First-principles data

| Formula | Space group | Method | Result | measured |
|---|---|---|---|---|
| TlCuTe | P21/m | r²SCAN+rVV10 | density 8.55 g/cm³; cohesive energy 3.15 eV/atom | - |
| LiIrSn2 | Fm-3m | r2SCAN | density 10.34 g/cm³; energy above competing phases 111 meV/atom; cohesive energy 4.08 eV/atom; states at Fermi level 0.30 per eV per atom | - |
| Ge2ON2 | Cmc21 | r2SCAN | density 4.55 g/cm³; energy above competing phases 4 meV/atom; cohesive energy 4.69 eV/atom | - |
| Zn2Ni3SbO8 | P4332 | r2SCAN | density 6.20 g/cm³; energy above competing phases -18 meV/atom; cohesive energy 4.45 eV/atom | - |
| LaPt | Cmcm | r²SCAN+rVV10 | density 11.14 g/cm³; cohesive energy 6.41 eV/atom; states at Fermi level 0.729 per eV per atom | - |
| Ba2VN3 | Cmce | r2SCAN | density 5.52 g/cm³; energy above competing phases -181 meV/atom; cohesive energy 5.15 eV/atom | - |
| perovskite BaZrS3 | Pnma | r²SCAN+rVV10 | density 4.34 g/cm³; energy above competing phases -32 meV/atom; cohesive energy 5.65 eV/atom | - |
| LiLaBi2 | P4/nmm | r²SCAN+rVV10 | density 8.29 g/cm³; energy above competing phases -20 meV/atom; cohesive energy 3.64 eV/atom; states at Fermi level 0.32 per eV per atom | - |
| Sr3Pd4Sb4 | Immm | r²SCAN+rVV10 | density 7.05 g/cm³; energy above competing phases -1 meV/atom; cohesive energy 4.09 eV/atom; states at Fermi level 0.41 per eV per atom | - |
| Pb3GeO5 | P21 | r2SCAN | density 8.29 g/cm³; energy above competing phases -3 meV/atom; cohesive energy 4.42 eV/atom | - |
| CsCl-type AuCd | - | r2SCAN | density 13.64 g/cm³; energy above competing phases 5 meV/atom; cohesive energy 2.46 eV/atom; states at Fermi level 0.24 per eV per atom | AuCd (trigonal, P31m): density 14.02 g/cm³ (298 K, X-ray density, X-ray diffraction) |
| CaAcZn2 | Fm-3m | r2SCAN | density 6.04 g/cm³; energy above competing phases -21 meV/atom; cohesive energy 2.42 eV/atom; states at Fermi level 0.64 per eV per atom | - |
| TmPt5 | Cmmm | r2SCAN | density 19.42 g/cm³; energy above competing phases 21 meV/atom; states at Fermi level 0.96 per eV per atom | - |
| Mg6NiO8 | Fm-3m | r²SCAN+U | density 3.82 g/cm³; energy above competing phases -15 meV/atom | - |
| AgIn3Sb2Te2 | P-4m2 | r²SCAN+rVV10 | density 5.78 g/cm³; energy above competing phases 12 meV/atom; cohesive energy 2.95 eV/atom | - |
| HgCd2Se2S | Cmc21 | r²SCAN+rVV10 | density 6.21 g/cm³; energy above competing phases 29 meV/atom; cohesive energy 2.54 eV/atom | - |